Within r2SCAN+rVV10, B4PN3 (Imm2) is found to have an average bond length from P to its 3 closest atoms of 1.776 Å.

Within r2SCAN, Rb2PdAsP (P2_1/m) is found to have an average bond length from P to its 3 closest atoms of 2.366 Å and an average bond length from As to its 3 closest atoms of 2.444 Å.